Crystal; Space group; Functional; Remark; Formation energy per atom [eV atom⁻¹]; measured
SnGeO₄; Pmn2₁, no. 31; r2SCAN meta-GGA; doubtful: it includes the strain energy of another functional's geometry; -1.8; -
MoReS4; Cm; DFT-LDA; -; -0.9; -
magnesium tin oxide (MgSn₃O₄); I4mm, no. 107; rev-vdW-DF2; -; -1.7; -
calcium selenite; Pnma, no. 62; r2SCAN meta-GGA; doubtful: it includes the strain energy of another functional's geometry; -2.0; -
Lu-Th-Al compound LuThAl₆; P6̄m2, no. 187; DFT (PBEsol); -; -0.4; -
titanium nickel silicide (TiNiSi₂); Pmmn, no. 59; DFT (PBEsol); -; -0.6; -
α-quartz germanium oxide; P3₁21, no. 152; r²SCAN+D3(BJ); doubtful: it includes the strain energy of another functional's geometry; -1.8; formation enthalpy -131.7 kcal/mol (quartz type)
HfNbCN; P3m1; DFT (PBEsol); -; -1.2; -